We ran HSE06@PBE on PbAl2ZrO6 (space group I-42m) (at 5 GPa) and found that its calculated band gap Eg is 3.18 eV. When an ultrathin sheet of VWS2Se2 (lattice parameters set to NbWS2Se2 values) is calculated with GGA-PBE, the N(E) within ~0.2 eV of EF is 0.554 states/eV per atom. We ran LDA on Mg3Zn5O8 (space group Cm) (-0.75% biaxial strain in the (100) plane) and found that its electron effective mass is 0.22 m₀. When TaNbO5 (space group Pm) (+1% uniaxial strain along [001]) is calculated with LDA (remark: doubtful), the electron effective mass is 0.67 m₀. When orthorhombic Sr2ZrSnO6 (space group Pmm2) is calculated with rigid-ion Morse (force field) (remark: doubtful), the VRH shear modulus G is 97.43 GPa, the Young's modulus E in the Hill approximation is 245.0 GPa, the Poisson's ratio (Hill) is 0.258, the polycrystalline longitudinal sound velocity is 7.217 km/s, the transverse sound velocity vt of the polycrystalline aggregate is 4.125 km/s and the Debye temperature ΘD from the average sound velocity is 566.8 K. We ran r²SCAN on hexagonal CdZn2Te3 (space group P63mc) and found that its cell volume per atom is 30.7 Å³ per atom. We ran r²SCAN on trigonal Ga6PAs3Sb2 (space group P3m1) and found that its formation energy is -0.02 eV/atom. We ran r²SCAN on Na3As-type sodium antimonide and found that its lattice parameter along the a axis is 5.319 Å, its lattice parameter c is 9.476 Å, its crystallographic density Dx is 2.728 g/cm^3 and its mean nearest-neighbor separation is 3.111 Å. In experiments on it, a = 5.36, c = 9.5 Å (α, hexagonal) and the density is 2.69 g/cm³ (X-ray density). We ran LDA on CsMgBi (space group P4/nmm) and found that its elastic modulus C13 is 13.32 GPa, its elastic modulus C33 is 33.04 GPa, its elastic modulus C44 is 6.63 GPa, its Poisson's ratio (Hill) is 0.268, its polycrystalline longitudinal sound velocity is 2.564 km/s and its transverse sound velocity vt of the polycrystalline aggregate is 1.443 km/s. We ran r²SCAN on trigonal ordered Mg0.5Zn0.5Te (space group P3m1) and found that its calculated band gap Eg is 2.01 eV. We ran GGA-PBE on rhombohedral Mg2ZrGeO6 (space group R3) and found that its formation energy is -2.57 eV/atom. When hexagonal CoCuPt (space group P63/mmc) is calculated with GGA-PBEsol, the formation energy is 0.13 eV/atom.